Simulation summary

[HSE06] zinc-blende GaAs in No. 216, Ta interstitial defect (Ta_i), charge +2, spin 3/2, about Td symmetry, nucleus: As with 4 Ga at 2.37 to 2.47 Å, 5.05 Å from the atom with the most spin, mean of 4 alike (remark: the isotropic part lacks core polarization; in a test radical the isotropic part was over 25% off the all-electron value): ⁷⁵As hyperfine principal component A_1 (ordered by increasing magnitude) = 11.4 MHz, ⁷⁵As principal hyperfine coupling constant of intermediate magnitude = 11.4 MHz, largest-magnitude principal value of the ⁷⁵As hyperfine tensor = 12.0 MHz